Simulation summary

| Crystal | System | Method | Remark | Shortest Ir–X distance (X = any atom) [Å] |
|---|---|---|---|---|
| Ir interstitial in a-ZnSnO₃ | charge state +3, averaged over the lowest-energy site in each cell | r2SCAN | this method missed its lab check; a learned potential made the glass | 1.94 |